{"formula": "hexagonal KSbSn", "sg": "P6_3mc", "case": "temperature: 300 K", "xc": "r2SCAN+rVV10", "median free path ℓ of the phonons that carry heat [nm]": 33, "κ-weighted median phonon speed [km s⁻¹]": 1.6, "median relaxation time of heat-carrying phonons [ps]": 21}
{"formula": "Mn5Si3-type Si3Zr5", "sg": "P6_3/mcm", "xc": "r2SCAN meta-GGA", "energy of the highest-frequency phonon mode [meV]": 46}
{"formula": "WC-type NbN", "sg": "P-6m2", "case": "electrons", "xc": "HSE06 + spin-orbit coupling", "absolute Seebeck coefficient S(T = 600 K) at doping level N = 1e+18 cm⁻³ [μV/K]": 25, "absolute Seebeck coefficient S(T = 600 K) at doping level N = 1e+19 cm⁻³ [μV/K]": 23, "absolute Seebeck coefficient S(T = 600 K) at doping level N = 1e+20 cm⁻³ [μV/K]": 4, "absolute Seebeck coefficient S(T = 600 K) at doping level N = 1e+21 cm⁻³ [μV/K]": -43}
{"formula": "trigonal Sb2Te3", "sg": "P-3m1", "measured": "Sb2Te3 (phase not stated): static permittivity 36.5 (along c, 80 K)", "xc": "r2SCAN and r2SCAN+rVV10", "εs": 97}